- 3C-silicon carbide [#216], Zn dopant on a Si site (Zn_Si): HSE06 hybrid DFT (remark: a charge may not be stable) maximum stable charge state, q_max 1 e, lowest stable charge state -2 e
- one Bi atom on free-standing graphene with a four-atom hole (one C and its three neighbours), where it lands, in a periodic sheet of 68 atoms: r²SCAN+rVV10 work function on the side with the atom 4.53 eV
- an extra Al atom in amorphous CaMgSi2O6, mean over cells' lowest sites: r²SCAN+rVV10 on r²SCAN geometries (remark: not checked against measurements; a learned potential made the glass) transition level ε(+3/+1) measured from the VBM 2.98 eV
- Al3Ni5 [#65], paired Ni and Al vacancies, axes labelled so that a is shorter than b: r2SCAN meta-GGA (remark: not checked against measurements; a lower path may exist) migration volume along a 3.0 Å^3, Vineyard attempt frequency along a 2.7 THz, imaginary mode frequency at the transition state (absolute value), hop along a 3.2 THz
- tmeda adsorbed on Al/Ni-terminated NiAl(110), tmeda: tetramethylethylenediamine: rev-vdW-DF2 (remark: this method missed its lab check on binding energies) ΔG of adsorption at 200 °C and a pressure of 10 Pa, harmonic adsorbate model 0.06 eV, ΔG of adsorption at 300 °C and a pressure of 10 Pa, harmonic adsorbate model 0.36 eV, ΔG of adsorption at 400 °C and a pressure of 10 Pa, harmonic adsorbate model 0.65 eV
- the reaction BN(CH3)2* → N(CH3)2* + B* on Mo(110): rev-vdW-DF2 (remark: this method missed its lab check) barrier height from the adsorbed reactant to the transition state 1.39 eV
- polar Pca2₁ Hf0.5Zr0.5O2 containing La on 6.25% of cation sites together with compensating O-site vacancies on 1.56% of O sites, (111) layer strained biaxially by +3%, random alloy modelled by a single Hf15Zr15La2O63 SQS, no domain walls, long axis as 1 and polarization direction as 3, fluorite taken as the nonpolar reference: DFT-LDA (remark: not checked against measurements) piezoelectric strain coefficient d33,f of a clamped thin film, normal to the film plane 0.85 pm/V
- CHCC adsorbate on a Mo/Si-terminated (110) slab of tetragonal MoSi2: rev-vdW-DF2 net adsorbate charge (Bader partitioning of the electron density) -1.79 e, work function change upon adsorption at one adsorbate per 1.25 nm² -0.08 eV, ω_max of the adsorbate (harmonic) 3227 cm^-1
- amorphous In-Ga-O with In:Ga = 1:5, Ga atom (neighbours O at 1.88, 1.89, 1.94, 1.98 and 1.99 Å; nearest metal Ga at 2.80 Å; 2.9 Å from the defect) at interstitial H (charge 0; as H on metal; nearest metals Ga at 2.1 Å, Ga at 2.2 Å, Ga at 2.9 Å, Ga at 2.9 Å and In at 3.1 Å): r2SCAN meta-GGA (remark: a learned potential made the glass; the structure isn't a minimum in HSE06; this form is never the stable one in HSE06) N_s↑ − N_s↓ in the atom's PAW sphere -0.002 electrons, p contribution to the atom's net spin in its projector augmented-wave (PAW) sphere -0.002 electrons, d spin density integrated over the atom's PAW sphere 0.001 electrons
- atomic neon (one atom) on free-standing pristine ML 1H-TaS2: optB86b-vdW on rev-vdW-DF2 geometries (remark: r2SCAN+rVV10 missed its lab check on the few such cases measured; partly strain, at rev-vdW-DF2's lattice constant) transition-state energy E_TS for crossing the membrane, relative to the free gas 5.40 eV, permeation barrier from the physisorbed state 5.46 eV, ΔE‡ (in-pore well → highest point of the path through) 0.071 eV
- zinc-blende InP [F-43m], Al on In's site, neutral, 1e20 defects/cm³: HSE06 (partly with r²SCAN force constants) + T-matrix and Boltzmann transport (remark: the same calculation in r2SCAN missed its lab check) average phonon-defect relaxation rate 1/τ at 0.5 THz, mass mismatch only 0.026 ns⁻¹, average phonon-defect relaxation rate 1/τ at 1 THz, mass mismatch only 0.45 ns⁻¹, average phonon-defect relaxation rate 1/τ at 1.5 THz, mass mismatch only 2.8 ns⁻¹, average phonon-defect relaxation rate 1/τ at 2 THz, mass mismatch only 13 ns⁻¹, average phonon-defect relaxation rate 1/τ at 3 THz, mass mismatch only 72 ns⁻¹
- aqueous [Sb(C5H7O2)(OH)2], seesaw, singlet, ligand bound by 2 carbonyl O; ligand, in any protonation state: acetylacetonate: ωB97M-V/SMD//B3LYP-D4 with no outer waters HOMO energy level (E_HOMO) -9.072 eV, ε_LUMO (orbital may be diffuse) 0.514 eV, continuum-model energy of solvation -69.5 kJ mol⁻¹, net dipole moment 7.11 D